When LaSc₂Ga₃ in P4/mmm, #123 is calculated with r²SCAN, the ⟨q_Bader⟩(La) is 1.11 e, the ⟨q_Bader⟩(Sc) is 1.40 e and the ⟨q_Bader⟩(Ga) is -1.30 e.
When TiFe2Pd9 in P4/mmm is calculated with r²SCAN, the plasma energy is 3.65 eV, the r.m.s. Fermi speed is 4.34 ×10⁵ m/s, the resistivity–mean free path product (ρλ) is 19.1 ×10⁻¹⁶ Ω m², the lowest free-carrier plasma energy is 2.72 eV, the maximum Drude plasma frequency is 4.04 eV and the resistivity–mean free path product along the best axis is 16.1 ×10⁻¹⁶ Ω m².